DFT results

HSE06-D3(BJ) on r²SCAN+rVV10 geometries gives a bilayer of BiTeCl (Te-Bi-Cl from the bottom) in AbC BaC stacking (stacking notation starts at the bottom, capitals mark anions) (remark: not checked against measurements; sensitive to the layer spacing, which this method didn't relax) a stacking energy with respect to AbC AcB of -11.60 meV per unit cell.

r²SCAN+rVV10 predicts that ZrSSe (S-Zr-Se from the bottom) on ZrS₂ at an upper-layer sliding of 1/6 of the long cell diagonal from AbC CbA stacking (commensurate cell strained to a common lattice, A/B/C lettering from the lowest plane up, upper case for anions, AbC AcB at a shift of 1/3) (remark: not checked against measurements) has a stacking energy with respect to AbC AcB of 37.14 meV per unit cell, a vdW gap d_vdW (atomic plane to atomic plane) of 3.342 Å and an electrostatic potential step Δφ across the slab (vacuum above minus below) of -44.3 mV.

optB86b-vdW gives ZrSSe(S-Zr-Se)/HfSe₂, halfway between AbC AcB and AbC BaC, ZrSSe on top and its atoms listed from the bottom (atomic planes listed from the bottom, A/B/C for anions, layers strained to share one in-plane unit cell) (remark: not checked against measurements; sensitive to the choice of valence shells) a stacking energy with respect to AbC AcB of 10.33 meV per unit cell and a vdW gap d_vdW (atomic plane to atomic plane) of 3.141 Å.

LDA gives a bilayer of SnSSe (S-Sn-Se from the bottom) on PtSe2 in AbC CbA stacking (sites lettered from the bottom, anions in capitals, strained to a common lattice) (remark: not checked against measurements; rough, as the gap is nearly or fully closed) a stacking energy with respect to AbC AcB of 78.93 meV per unit cell, a vdW gap d_vdW (atomic plane to atomic plane) of 3.575 Å and an electrostatic potential step Δφ across the slab (vacuum above minus below) of 302.9 mV.